Calculated properties

| Compound | Space group | Case | Functional | Remark | Energy change of the overall reaction per etched atom [eV] |
|---|---|---|---|---|---|
| (0001) surface of fluorinated α-Al2O3, 15.3 F atoms/nm² | - | reaction Al* + 3 F* + 2 SiBr4(g) → Al vacancy + AlFBr2(g) + 2 SiFBr3(g) at a top Al atom (originally bonded to 3 O and 3 F), 1.37 nm² cell | HSE06-D3(BJ)//r2SCAN+rVV10 | r2SCAN+rVV10 missed its lab check on which materials etch | 4.07 |
| bulk solid AlF3 | R-3c | etch reaction AlF3(s) + 2 H2(g) → AlH2F(g) + 2 HF(g) | r2SCAN+rVV10 | - | 6.90 |
| (100)-oriented β-ZrF4 surface | - | reaction Zr* + 4 F* + 3 Zn(C2H5)2(g) → Zr vacancy + ZrF(C2H5)3(g) + 3 ZnF(C2H5)(g) at a top Zr atom (originally bonded to 6 F), 1.54 nm² cell | HSE06-D3(BJ)//r2SCAN+rVV10 | r2SCAN+rVV10 missed its lab check on which materials etch | 6.73 |
| surface-fluorinated monoclinic HfO2(-111) (F coverage: 18.3 atoms/nm²) | - | reaction Hf* + 4 F* + SiBr4(g) → Hf vacancy + HfF3Br(g) + SiFBr3(g) at a top Hf atom (originally bonded to already come out onto the surface, 6.3 Å from its site, and has 6 F), in a rebuilt form of the surface, 1.31 nm² cell | ωB97M-V//r2SCAN+rVV10 | r2SCAN+rVV10 missed its lab check on which materials etch; the surface has many rebuilt forms, and lower ones may exist; the surface is metastable, as it has a lower form | 2.59 |